Simulation summary

Task: estimate the PBEsol+DMFT result for a sheet of Pd2SeS3 [Pc] (1 layer).
Answer: largest screened d-shell local moment in the paramagnetic phase 0.000 Bohr magnetons and instantaneous d-shell moment (maximum over sites) 0.817 Bohr magnetons